First-principles data

formula	space group	case	functional	remark	result	experiment
CdZn3GeO6	R3m	on the lattice of CdZn3SnO6	PBEsol	without LO-TO splitting	top zone-centre optical mode 530 cm⁻¹	-
GeS2	I-42d	+3% biaxial strain in the (001) plane, other dimensions held	r2SCAN	-	total energy per atom referenced to zero strain 5.643 meV/atom; average of the two in-plane principal stresses (tension taken as positive) 1.156 GPa	-
PdTl2F6	Fm-3m	-2.25% uniaxial strain along [110], other dimensions held	PBEsol	without LO-TO splitting	top zone-centre optical mode 588 cm⁻¹	-
Cu3AsSe4	I-42m	-	HISS	doubtful	theoretical lowest direct band-gap energy E_dir 0.984 eV	band gap 0.88 eV (298 K)
RhNiAg4	Pmmm	-	PBEsol+DMFT	-	theoretical E_gap 0.00 eV	-
NbPdS2	P-6m2	-	PET-OMat-S (machine-learned potential)	-	formation energy per atom -0.77 eV per atom	-
Ca3HgF8	Pm-3m	-	r2SCAN	-	formation energy per atom -3.60 eV per atom	-
Cs2AgCl	Cmcm	-	PET-MAD-S 1.6 (machine-learned potential)	without LO-TO splitting	top zone-centre optical mode 140 cm⁻¹	-